First-principles data

Compound  Space group  Case  Method  Strain-induced change in total energy [meV atom⁻¹]  Tangential stress [GPa]
EuYRu4Al6  No. 191  +0.75% shear strain between [1-100] and [0001]  PET-OMat-S (machine-learned potential)  0.191  0.466